Computed values

According to r2SCAN meta-GGA, the Hᵢ-Hf_Si complex in α-quartz silica (space group P3₂21, #154) (charge state -1) has a q_Bader(O) for one atom 2.8 Å from the defect center of -1.62 e, a q_Bader(Si) for one atom 3.0 Å from the defect center of 3.21 e, a q_Bader(O) for one atom 3.0 Å from the defect center of -1.62 e, a q_Bader(O) for one atom 3.2 Å from the defect center of -1.62 e, a q_Bader(Si) for one atom 3.5 Å from the defect center of 3.23 e and a q_Bader(O) for one atom 3.5 Å from the defect center of -1.62 e. At the r2SCAN on r2SCAN+rVV10 geometries level, a surface O atom (bonded to 3 Hf; 1.7 Å below the surface's top heavy atom; one of 6 alike) of hydroxylated monoclinic HfO₂(1̄11) slab carrying 2.3 terminal OH groups, 2.3 bridging OH groups and 2.3 H₂O molecules per square nanometer of surface shows a Bader charge on O in the ground state of -1.34 e, a net Bader charge of the core-ionized oxygen atom, core-hole charge included of -0.81 e and an initial-state O 1s CLS range over like atoms (max − min) of 0.24 eV. At the r2SCAN meta-GGA level, the Hᵢ-Al_Ga complex in β-gallium(III) oxide (space group C2/m, #12) (charge +1, on the Ga site with 6 O at 1.94 to 2.08 Å, atom: O with 1 H at 0.98 Å and 3 Ga at 1.94 to 2.14 Å, 1.0 Å from the defect) shows a ground-state Bader charge of O of -1.31 e and a Bader charge difference Δq of O (defective minus pristine crystal) of -0.01 e. According to r2SCAN meta-GGA, the point defect Ir_Zr in monoclinic zirconium dioxide (space group P2₁/c, #14) (charge state -1) has an average Bader charge of 2 O atoms 2.0 Å from the defect center of -1.17 e, an average Bader charge of 2 O atoms 2.1 Å from the defect center of -1.23 e, an average Bader charge of 2 O atoms 2.2 Å from the defect center of -1.27 e, a q_Bader(O) for one atom 2.9 Å from the defect center of -1.30 e, a q_Bader(Zr) for one atom 3.1 Å from the defect center of 2.65 e and a q_Bader(Zr) for one atom 3.3 Å from the defect center of 2.65 e. At the r2SCAN on r2SCAN+rVV10 geometries level, an O atom (bonded to C, and to Si of the surface) of intact adsorbed hexafluoroacetylacetone (enol) on clean Si(100)-p(2×2) surface with asymmetric dimers (surface coverage 0.85 nm⁻²) shows a Bader charge on O in the ground state of -1.38 e, a net Bader charge of the core-ionized oxygen atom, core-hole charge included of -0.82 e and a core-hole-induced increase in the adsorbate's Bader electron count (overestimates CT) of 0.21. According to r2SCAN meta-GGA, the Oᵢ-Hᵢ complex in alpha-aluminum oxide (charge -1, atom: O with 4 Al at 1.82 to 1.99 Å and 3 O at 2.08 to 2.23 Å, part of the defect) has a ground-state Bader charge of O of -1.65 e and a Bader charge difference Δq of O (defective minus pristine crystal) of 0.02 e. According to r2SCAN on r2SCAN+rVV10 geometries, an O atom (bonded to C and Si) of intact adsorbed Si(OEt)4 on bare Rh(111) surface (surface coverage 1.01 nm⁻²) has a Bader charge on O in the ground state of -1.39 e. According to r2SCAN meta-GGA, an O atom (bonded to 2 Hf at 2.02 to 2.17 Å and 1 W at 2.07 Å; 2.5 Å from the defect's centre; 1.9 Å into the orthorhombic Hf0.5Zr0.5O2 from the electrode's outer plane that the polarization points away from) at interstitial O (in the electrode's outer plane that the polarization points away from) in a stack of orthorhombic Hf₀.₅Zr₀.₅O₂ capacitor with W(001) electrodes and 6.0 excess oxygen atoms per nm² (remark: one small model of the interface; the stack has a lower, rebuilt form) has a Bader charge on O in the ground state of -1.28 e and an electron gain on the core-hole atom in bands within about 1 eV of the Fermi level of -0.02. At the r2SCAN on r2SCAN+rVV10 geometries level, an O atom (in CH3O; bonded to C, and to 3 Ru of the surface) of reacted HCHO (turned into CH3O (with H from the slab, on Ru)) on H-covered Ru(0001) (θ = 1 ML, fcc sites) (surface coverage 0.99 nm⁻²) (remark: other products may be lower) shows a Bader charge on O in the ground state of -1.05 e, a net Bader charge of the core-ionized oxygen atom, core-hole charge included of -0.70 e and a core-hole-induced increase in the adsorbate's Bader electron count (overestimates CT) of 0.56. At the r2SCAN meta-GGA level, the point defect Al_Ti in tetragonal STO (space group I4/mcm, #140) (charge -1, atom: O with 1 Ti at 1.92 Å, 1 Al at 1.93 Å and 4 Sr at 2.69 to 2.77 Å, 1.9 Å from the defect) shows a ground-state Bader charge of O of -1.42 e and a Bader charge difference Δq of O (defective minus pristine crystal) of -0.11 e. At the r2SCAN on r2SCAN+rVV10 geometries level, a surface O atom (bonded to 2 H and Zn; donating an H bond to O, donating an H bond to S; 0.6 Å above the adsorbate-free surface's top heavy atom) beside reacted EtSH (split into C2H5S (on Zn) and H (on O)) on (0001)-oriented wurtzite-phase ZnO, surface-hydroxylated to 5.6 bridging OH groups/nm² (surface coverage 0.92 nm⁻²) (remark: the slab has an unscreened polarization field; other products may be lower) shows a Bader charge on O in the ground state of -1.34 e and a net Bader charge of the core-ionized oxygen atom, core-hole charge included of -0.87 e. At the r2SCAN meta-GGA level, the point defect Va_Ga in IGZO (InGaZnO₄) (space group P2/m, #10) (Ga/Zn row ordering, q = -3) shows an average Bader charge of 2 O atoms 2.1 Å from the defect center of -1.25 e, an average Bader charge of 2 O atoms 2.2 Å from the defect center of -1.27 e, a q_Bader(O) for one atom 2.7 Å from the defect center of -1.29 e, an average Bader charge of 2 Zn atoms 3.0 Å from the defect center of 1.34 e, a q_Bader(Ga) for one atom 3.0 Å from the defect center of 1.93 e and an average Bader charge of 4 Zn atoms 3.3 Å from the defect center of 1.31 e. According to r2SCAN meta-GGA, the point defect Au_In in cubic indium(III) oxide (charge +2, on the In site with 6 O at 2.18 Å, atom: O with 1 Au at 2.03 Å and 3 In at 2.23 to 2.29 Å, 2.0 Å from the defect) has a ground-state Bader charge of O of -1.06 e and a Bader charge difference Δq of O (defective minus pristine crystal) of 0.23 e. According to r2SCAN meta-GGA, a vacancy of Si next to interstitial H in HfSiO4 (space group I41/amd) (charge -3, atom: O with 2 Hf at 1.92 to 2.01 Å, 1.7 Å from the defect) has a ground-state Bader charge of O of -1.20 e and a Bader charge difference Δq of O (defective minus pristine crystal) of 0.28 e. According to r2SCAN on r2SCAN+rVV10 geometries, an O atom (bonded to H and C) of intact adsorbed tBuCOOH on bare Cu(111) surface (surface coverage 1.14 nm⁻²) has a Bader charge on O in the ground state of -1.21 e, a net Bader charge of the core-ionized oxygen atom, core-hole charge included of -0.82 e and a core-hole-induced increase in the adsorbate's Bader electron count (overestimates CT) of 0.57. At the r2SCAN on r2SCAN+rVV10 geometries level, a surface O atom (bonded to 3 Ir, and to Ga of the adsorbate; level with the adsorbate-free surface's top heavy atom) beside intact adsorbed GaEt3 on Ir(111), with a quarter layer of O in fcc hollows (2×2) (coverage 0.98 per nm²) (remark: at best metastable, as a reacted form is lower) shows a Bader charge on O in the ground state of -0.95 e and a net Bader charge of the core-ionized oxygen atom, core-hole charge included of -0.71 e.